Q: What does RPBE//r2SCAN+rVV10 give for a neutral N atom on P's site in H-passivated GaP(001) with a 2×2 reconstruction (one H on each dimer, 1.18 nm² cell) (remark: r2SCAN+rVV10 missed its lab check)?
A: The segregation energy from the ninth atomic layer to the top atomic layer (a covered site) (negative if favourable) is -0.47 eV, the segregation energy from the ninth atomic layer to the top atomic layer (a threefold site next to one anion) (negative if favourable) is -0.16 eV, the segregation energy from the ninth to the third atomic layer (negative if favourable) is -0.56 eV, the E$_{seg}$ from atomic layer 9 to atomic layer 5 (negative if favourable) is -0.03 eV and the subsurface segregation energy from the ninth to the seventh atomic plane (negative if favourable) is -0.12 eV.